Sn4Se3Te [Pm] by rev-vdW-DF2 => average distance from the Sn site to its 3 nearest neighbors 2.862 Å
rhombohedral Sn3Ga3CaSr2H3 [R3], cell parameters taken from Sr2CaGa3Ge3H3 by DFT-PBEsol => average distance from the Sn site to its 3 nearest neighbors 2.537 Å